With HSE06 ΔSCF, we obtain for a Hf atom (bonded to 6 O at 2.00 to 2.14 Å; 2.3 Å from the defect's centre; 4.2 Å into the monoclinic HfO2 from the interface) at an O vacancy (charge +2; 2.5 Å into the monoclinic HfO2 from the interface) in a stack of HfO₂ (monoclinic, (001) orientation) on SiO₂ (amorphous) (remark: atoms' shifts narrowly missed their lab check; one small model of the interface; the frozen core made Hf's shifts 21% too large in test molecules) a Hf 4f core-level shift (CLS) referenced to the mean binding energy within the m-HfO₂ in the absence of the defect of 0.28 eV. With rev-vdW-DF2//r²SCAN+rVV10, we obtain for the etch step (*Ge)GeH2(OH) + HF(g) + H2O(g) → *GeH + GeH2F(OH)(g) + H2O(g) (HF breaking the last Ge-Ge back bond, with H2O as the proton's relay) on H-terminated Ge(111) (one H per surface Ge atom) (1.25 nm² cell) (remark: r2SCAN+rVV10 missed its lab check on barriers) an activation energy from the adsorbed state of 1.47 eV, a transition-state energy relative to the separated reactants of 0.46 eV, a reverse activation energy relative to the adsorbed products of 0.96 eV and an effective barrier (largest energy rise from an earlier to a later state along the pathway, including desorption) of 1.47 eV. With DFT-r2SCAN, we obtain for C on an interstitial site at the Shockley partial with a 90° angle between Burgers vector and dislocation line in carbon (space group Fd3̄m) (Burgers vector 1/6⟨112⟩, line along ⟨110⟩, glide plane (111), core structure: glide set, with the double-period reconstruction, one defect per 10.1 Å of line) a relaxation volume in the bulk, charge state 0 of 10.9 Å^3. Calculations on the Ca_Al–Va_N complex in wurtzite aluminum nitride (space group P6₃mc) (charge +1, spin 1/2, about Cs symmetry, nucleus: Al with 4 N at 1.85 to 1.91 Å, 2.94 Å from the atom with the most spin, mean of 2 alike) with DFT-HSE06 yield a ²⁷Al quadrupolar coupling constant of -3.94 MHz, an EFG asymmetry parameter η of 0.63, a spin-up minus spin-down electron count in the atom's Voronoi cell of 0.004 electrons, an atomic s spin population ρs (PAW sphere) of 0.001 electrons, a PAW-sphere p spin population of the atom of 0.001 electrons and an integrated d spin density inside the atomic PAW sphere of 0.001 electrons. Calculations on a surface Hf atom (bonded to 3 O and 4 F, and to O of the adsorbate; 2.2 Å below the adsorbate-free surface's top heavy atom) beside intact adsorbed W(CO)6 on F-terminated m-HfO₂(1̄11) (18.3 F nm⁻²) (coverage 0.76 per nm²) with r²SCAN on r²SCAN+rVV10 geometries (remark: the surface is metastable, as it has a lower form; a bond of the surface opens; less sure, as electrons probably drifted into a level that the hole pulls down) yield a Bader charge of Hf with the core hole (hole charge included) of 2.83 e. Calculations on the reaction Mo(CH2CHCH2)Cp(CO)2* → Mo(CH2CHCH2)Cp(CO)* + CO* on Mo(321) precovered with 1.8 CH2CHCH2 per nm² (1.67 nm² cell) with r²SCAN+rVV10//rev-vdW-DF2 (remark: the same calculation in rev-vdW-DF2 missed its lab check on clean surfaces' barriers; the layer rearranges into a higher form than its reference, and a lower one may exist; an adsorbate's ring lies on the surface, and has nearly left its metal; the search may have missed a lower arrangement of the layer) yield a forward activation barrier from the adsorbed reactant of 0.41 eV. With DFT-HSE06, we obtain for the Moᵢ defect in silicon carbodiimide nitride (space group Aea2) (remark: a lower state may be missing; less sure for a partly filled d or f shell; a charge may not be stable; the carriers may be the host's own; the host's gap may be too narrow; this method missed its lab check) a charge-state transition level (-2/-3) referenced to the VBM of 5.35 eV, a charge-state transition level (-2/-3) under the CBM of 0.43 eV, a charge-state transition level (-3/-4) referenced to the VBM of 5.45 eV and a charge-state transition level (-3/-4) under the CBM of 0.33 eV. With HSE06 on r²SCAN geometries, we obtain for an O atom (bonded to 3 In and 1 Zn; 3.76 Å from the defect) at interstitial H (charge -1; as a hydroxyl; nearest metals In at 2.6 Å, In at 2.7 Å, Ga at 2.7 Å, In at 2.8 Å and In at 3.0 Å) in amorphous InGaZnO_x (In/Ga/Zn molar ratio 2/1/2) (remark: such values missed their lab check; a learned potential made the glass; it may ionize in a larger cell; metals trap two of the electrons, and in HSE06 such forms are almost never as stable as charge +1; includes a lasting rearrangement of the glass) a C_Q(¹⁷O) of -3.22 MHz.